Calculated properties

crystal, symmetry, case, functional, remark, result
MgZn4Te5, Cm, "neutral Zn vacancy (site 3 of 4), 30-atom cell, from the pure elements", PBE+D3, doubtful: it includes the strain energy of another functional's geometry, formation energy 1.88 eV
ordered HgTe0.25S0.75, P-43m, -, Stillinger-Weber (force field), -, volume 27.1 Å³ per atom
Ge2SSe, P21/m, "sheet, 1 layer", rev-vdW-DF2, -, cleavage energy 0.50 J/m²
Be2LaYO5, Cc, -, PBEsol, doubtful, hole mass (harmonic mean over directions) 1.540 m_e
In4AlGa3S4Se4, Pm, -, MACE-MPA-0+D3(BJ) (machine-learned potential), -, formation energy -0.61 eV per atom
InGaAl2N4, P-42m, "Si_Al, 1 out of 8", r²SCAN, -, substitution energy 2.17 eV
CaCd2As2, P-3m1, -, PBE, -, calculated smallest direct gap 0.373 eV
YGaO3, R3c, -, PBEsol, -, formation energy -2.80 eV per atom